DFT results

aqueous-phase Si–C scission by HF2⁻ in the Si(OH)3-CH2SiH3 cluster model of SiC or SiCO, 4 further explicit waters, etchant at 1 mol/L, associative path by r2SCAN-D4/SMD//B3LYP-D4 (remark: this method missed its lab check) => Gibbs free energy barrier at 25 °C (largest rise from the reactants or any preceding minimum) 131.3 kJ mol⁻¹, log10(k_Eyring/s⁻¹) per bond at 25 °C with 1 mol/L etchant -10.2
aqueous cleavage of the Si-N bond of SiCl(OH)2-NHSiH3 (a cluster model of nitride with leftover Cl) by HF with H3O⁺, 3 further explicit waters, etchant at 1 mol/L, its parts already together, associative path by ωB97M-V/SMD//B3LYP-D4 (remark: this method missed its lab check; ωB97M-V's Si-N barriers are far below those from measured etch rates) => Gibbs free energy barrier at 25 °C (largest rise from the reactants or any preceding minimum) 44.4 kJ mol⁻¹, log10 of the Eyring rate constant per bond (s⁻¹) at 25 °C and 1 M preassociated etchant 5.0
aqueous cleavage of the Si-N bond of SiCl(OH)2-NHSiH3 (a cluster model of nitride with leftover Cl) by HF, 3 further explicit waters, etchant at 1 mol/L, associative path by ωB97M-V/C-PCM//B3LYP-D4 (remark: this method missed its lab check; ωB97M-V's Si-N barriers are far below those from measured etch rates) => Gibbs free energy barrier at 25 °C (largest rise from the reactants or any preceding minimum) 50.8 kJ mol⁻¹, log10(k_Eyring/s⁻¹) per bond at 25 °C with 1 mol/L etchant 3.9
the aqueous cleavage of the Si-H bond of Si(GeH3)F2-H (a cluster model of SiGe) by F⁻, 3 further explicit waters, etchant at 1 mol/L, associative path by LC-ωPBE-D3(BJ)/SMD//B3LYP-D4 (remark: this method missed its lab check) => Gibbs free energy barrier at 25 °C (largest rise from the reactants or any preceding minimum) 82.0 kJ mol⁻¹, log10(k_Eyring/s⁻¹) per bond at 25 °C with 1 mol/L etchant -1.6
oxidation of the Si–Ge bond in the SiGe cluster model Si(GeH3)(OH)2-GeH3 by HOCl in aqueous solution, 3 further explicit waters, etchant at 1 mol/L, multistep oxidation by r2SCAN-D4/SMD//B3LYP-D4 (remark: this method missed its lab check; ωB97M-V's barriers for Ge and SiGe are far above those from measured etch rates) => Gibbs free energy barrier at 25 °C (largest rise from the reactants or any preceding minimum) 53.6 kJ mol⁻¹, log10(k_Eyring/s⁻¹) per bond at 25 °C with 1 mol/L etchant 3.4
Si-N cleavage reaction in silicon nitride wet etching by aqueous HF2⁻ (model cluster Si(NH2)2(OH)-NHSiH3), 3 further explicit waters, etchant at 1 mol/L, associative path by ωB97M-V/SMD//B3LYP-D4 (remark: this method missed its lab check; probably overstates the barrier, as another protonated group would leave first; ωB97M-V's Si-N barriers are far below those from measured etch rates) => Gibbs free energy barrier at 25 °C (largest rise from the reactants or any preceding minimum) 81.9 kJ mol⁻¹, log10(k_Eyring/s⁻¹) per bond at 25 °C with 1 mol/L etchant -1.6, log_10 of the second-order transition-state theory rate constant per bond in M⁻¹ s⁻¹ (25 °C, dilute limit) 4.4
hydrolytic cleavage of the germanium–silicon bond of the SiGe model compound Ge(SiH3)F2-SiH3 by H2O in an aqueous medium, 3 further explicit waters, in pure water, an alternative to the lowest path found, associative path by LC-ωPBE-D3(BJ)/SMD//B3LYP-D4 (remark: this method missed its lab check; ωB97M-V's barriers for Ge and SiGe are far above those from measured etch rates) => Gibbs free energy barrier at 25 °C (largest rise from the reactants or any preceding minimum) 172.9 kJ mol⁻¹
H3PO4-assisted aqueous reaction SiF3-OSi(NH2)3 + H2O (Si–O cleavage, Si oxynitride cluster model), 3 further explicit waters, etchant at 1 mol/L, associative path by PBE0-D3(BJ)/SMD//B3LYP-D4 (remark: this method missed its lab check) => Gibbs free energy barrier at 25 °C (largest rise from the reactants or any preceding minimum) 38.6 kJ mol⁻¹, log10(k_Eyring/s⁻¹) per bond at 25 °C with 1 mol/L etchant 6.0
oxidation of the Ga–Sb bond in the GaSb cluster model GaCl2(H2O)-SbH2 by Br2 in aqueous solution, 3 further explicit waters, etchant at 1 mol/L, multistep oxidation by ωB97M-V/C-PCM//B3LYP-D4 (remark: this method missed its lab check; rough, as its top isn't a saddle; B3LYP-D4 and ωB97M-V disagree, so the saddle may be misplaced; the metal has fewer neighbors than in many solids, so may react far more easily than its film; the metal may hold too few waters; ωB97M-V's barriers on metals are below measured ones) => Gibbs free energy barrier at 25 °C (largest rise from the reactants or any preceding minimum) 34.9 kJ mol⁻¹, log10(k_Eyring/s⁻¹) per bond at 25 °C with 1 mol/L etchant 6.7
Si–O bond-breaking reaction of the HF2⁻ anion with the zirconium silicate cluster Si(OH)3-OZr(OH)3 in water, 3 further explicit waters, etchant at 1 mol/L, associative path by ωB97M-V/C-PCM//B3LYP-D4 (remark: this method missed its lab check; the metal has fewer neighbors than in many solids, so may react far more easily than its film; the metal may hold too few waters; forms with a further bridge, which can be much lower, were left out) => Gibbs free energy barrier at 25 °C (largest rise from the reactants or any preceding minimum) 43.6 kJ mol⁻¹, log10(k_Eyring/s⁻¹) per bond at 25 °C with 1 mol/L etchant 5.2
aqueous cleavage of the Si-F bond of Si(OH)3-F by water (helped by F⁻), 3 further explicit waters, etchant at 1 mol/L, associative path by ωB97M-V/SMD//B3LYP-D4 (remark: this method missed its lab check) => Gibbs free energy barrier at 25 °C (largest rise from the reactants or any preceding minimum) 54.8 kJ mol⁻¹, log10(k_Eyring/s⁻¹) per bond at 25 °C with 1 mol/L etchant 3.2, log_10 of the second-order transition-state theory rate constant per bond in M⁻¹ s⁻¹ (25 °C, dilute limit) 3.2
the aqueous cleavage of the Si-C bond of Si(CH3)2(OH)-CH3 (a cluster model of a low-k organosilicate) by F⁻, 3 further explicit waters, etchant at 1 mol/L, direct path with no adduct by ωB97M-V/SMD//B3LYP-D4 (remark: this method missed its lab check) => Gibbs free energy barrier at 25 °C (largest rise from the reactants or any preceding minimum) 171.4 kJ mol⁻¹, log10(k_Eyring/s⁻¹) per bond at 25 °C with 1 mol/L etchant -17.2, log_10 of the second-order transition-state theory rate constant per bond in M⁻¹ s⁻¹ (25 °C, dilute limit) -17.2
aqueous Ge-Si scission with HF as the etching species (Ge(SiH3)(OH)2-SiH3 cluster for SiGe), 3 further explicit waters, etchant at 1 mol/L, an alternative to the lowest path found, direct path with no adduct by ωB97M-V/SMD//B3LYP-D4 (remark: this method missed its lab check; ωB97M-V's barriers for Ge and SiGe are far above those from measured etch rates) => Gibbs free energy barrier at 25 °C (largest rise from the reactants or any preceding minimum) 149.5 kJ mol⁻¹
the aqueous cleavage of the Si-N bond of Si(NH2)F2-NHSiH3 (a cluster model of silicon nitride) by HF with H3O⁺, 3 further explicit waters, etchant at 1 mol/L, its parts already together, associative path by ωB97M-V/C-PCM//B3LYP-D4 (remark: this method missed its lab check; probably overstates the barrier, as another protonated group would leave first; ωB97M-V's Si-N barriers are far below those from measured etch rates) => Gibbs free energy of activation ΔG‡ at 25 °C for the greatest climb from the reactants or any previously reached minimum (whether or not on the path) 62.5 kJ mol⁻¹, log10 of the Eyring rate constant per bond (s⁻¹) at 25 °C and 1 M preassociated etchant 1.8
cleavage of the Si-O bond in the hydrogen silsesquioxane model cluster SiH(OH)2-OSiH3 by aqueous H3PO4, 3 further explicit waters, etchant at 1 mol/L, associative path by LC-ωPBE-D3(BJ)/SMD//B3LYP-D4 (remark: this method missed its lab check) => Gibbs free energy barrier at 25 °C (largest rise from the reactants or any preceding minimum) 70.2 kJ mol⁻¹, log10(k_Eyring/s⁻¹) per bond at 25 °C with 1 mol/L etchant 0.5
aqueous cleavage of the Ge-H bond of GeH(GeH3)2-H (a cluster model of germanium) by water (helped by ethylenediamine), 3 further explicit waters, etchant at 1 mol/L, associative path by r2SCAN-D4/SMD//B3LYP-D4 (remark: this method missed its lab check; rough, as its top isn't a saddle; ωB97M-V's barriers for Ge and SiGe are far above those from measured etch rates) => Gibbs free energy barrier at 25 °C (largest rise from the reactants or any preceding minimum) 145.2 kJ mol⁻¹, log10(k_Eyring/s⁻¹) per bond at 25 °C with 1 mol/L etchant -12.7
the aqueous oxidation of the Si-Ge bond of SiH2(OH)-GeH3 (a cluster model of SiGe) by peracetic acid, 3 further explicit waters, etchant at 1 mol/L, an alternative to the lowest path found, one-step oxidation by LC-ωPBE-D3(BJ)/SMD//B3LYP-D4 (remark: this method missed its lab check; ωB97M-V's barriers for Ge and SiGe are far above those from measured etch rates) => Gibbs free energy barrier at 25 °C (largest rise from the reactants or any preceding minimum) 113.4 kJ mol⁻¹
aqueous Si(OH)3-GeH3 + HF2⁻ reaction (Si–Ge cleavage, SiGe cluster model), 3 further explicit waters, etchant at 1 mol/L, associative path by ωB97M-V/C-PCM//B3LYP-D4 (remark: this method missed its lab check; ωB97M-V's barriers for Ge and SiGe are far above those from measured etch rates) => Gibbs free energy barrier at 25 °C (largest rise from the reactants or any preceding minimum) 43.0 kJ mol⁻¹, log10(k_Eyring/s⁻¹) per bond at 25 °C with 1 mol/L etchant 5.3
aqueous Si-O scission with HCl as the etching species (Si(OSiH3)3-OH cluster for SiO2), 3 further explicit waters, etchant at 1 mol/L, its parts already together, an alternative to the lowest path found, associative path by PBE0-D3(BJ)/SMD//B3LYP-D4 (remark: this method missed its lab check) => Gibbs free energy barrier at 25 °C (largest rise from the reactants or any preceding minimum) 87.6 kJ mol⁻¹
Ti–N bond breaking by HF2⁻(aq) in the Ti(OH)3-NHTi(OH)3 cluster model of an oxidized Ti nitride surface, 3 further explicit waters, etchant at 1 mol/L, a path on which the metal first binds the new group by LC-ωPBE-D3(BJ)/SMD//B3LYP-D4 (remark: this method missed its lab check; the metal has fewer neighbors than in many solids, so may react far more easily than its film; the metal may hold too few waters; ωB97M-V's barriers on metals are below measured ones; forms with a further bridge, which can be much lower, were left out) => Gibbs free energy barrier at 25 °C (largest rise from the reactants or any preceding minimum) 43.9 kJ mol⁻¹, log10(k_Eyring/s⁻¹) per bond at 25 °C with 1 mol/L etchant 5.1
Si–N bond cleavage by H3PO4 together with H3O⁺ in the silicon nitride cluster model Si(OH)3-NH2 in aqueous solution, 3 further explicit waters, etchant at 1 mol/L, its parts already together, associative path by r2SCAN-D4/SMD//B3LYP-D4 (remark: this method missed its lab check; ωB97M-V's Si-N barriers are far below those from measured etch rates) => Gibbs free energy barrier at 25 °C (largest rise from the reactants or any preceding minimum) 23.3 kJ mol⁻¹, log10 of the Eyring rate constant per bond (s⁻¹) at 25 °C and 1 M preassociated etchant 8.7
aqueous-phase hydrolysis of the Si-C linkage by H3O⁺ in the SiF3-CH3 cluster representing a low-κ organosilicate dielectric, 4 further explicit waters, etchant at 1 mol/L, associative path by ωB97M-V/C-PCM//B3LYP-D4 (remark: this method missed its lab check; probably too high, as the hydronium must stay beside the bond) => Gibbs free energy barrier at 25 °C (largest rise from the reactants or any preceding minimum) 183.5 kJ mol⁻¹, log10(k_Eyring/s⁻¹) per bond at 25 °C with 1 mol/L etchant -19.4
the aqueous cleavage of the Sn-O bond of Sn(CH3)(OH)2-OSn(OH)2CH3 (a cluster model of a tin-oxo resist) by H3PO4, 3 further explicit waters, etchant at 1 mol/L, a path on which the metal first binds the new group by r2SCAN-D4/SMD//B3LYP-D4 (remark: this method missed its lab check; the metal has fewer neighbors than in many solids, so may react far more easily than its film; the metal may hold too few waters; ωB97M-V's barriers on metals are below measured ones; forms with a further bridge, which can be much lower, were left out) => Gibbs free energy of activation ΔG‡ at 25 °C for the greatest climb from the reactants or any previously reached minimum (whether or not on the path) 22.5 kJ mol⁻¹, log10(k_Eyring/s⁻¹) per bond at 25 °C with 1 mol/L etchant 8.8
Si–O bond scission in Si(CH3)2(OH)–OSiH3 (low-k SiCOH cluster model) by HF together with H3O⁺ in water, 3 further explicit waters, etchant at 1 mol/L, its parts already together, direct path with no adduct by ωB97M-V/SMD//B3LYP-D4 (remark: this method missed its lab check) => Gibbs free energy barrier at 25 °C (largest rise from the reactants or any preceding minimum) 80.2 kJ mol⁻¹, log10 of the Eyring rate constant per bond (s⁻¹) at 25 °C and 1 M preassociated etchant -1.3